According to DFT-r2SCAN, a neutral Pd-on-Sb antisite (site 2 of 2) in tetragonal InPd12Sb3 [P4/mmm, tetragonal] (32-atom cell, from the pure elements) has an E_form of 0.69 eV.
According to DFT-PBEsol, a neutral O interstitial in PtBi2 [P-3m1] (27-atom cell, Bi-rich) has an E_form of -0.67 eV.
According to DFT-HSE06, a neutral Ba vacancy defect (4-fold site) in tetragonal InMgBa4 [P4/mmm, tetragonal] (24-atom cell, from the pure elements) (remark: doubtful: it includes the strain energy of another functional's geometry) has an E_form of 1.53 eV.
At the PET-OMat-S+D3(BJ) (machine-learned potential) level, a neutral S self-interstitial in monoclinic In2Na2SiS6 [Cc, monoclinic] (44-atom cell, from the pure elements) shows an E_form of 0.77 eV.